[rev-vdW-DF2] Mn6CoNi (P-6m2) (remark: doubtful: it includes the strain energy of another functional's geometry): E_form = 0.0 eV per atom
[MS-PBEl] La3Ru2Ge3 (C2/m) (remark: doubtful: it includes the strain energy of another functional's geometry): E_form = -0.6 eV per atom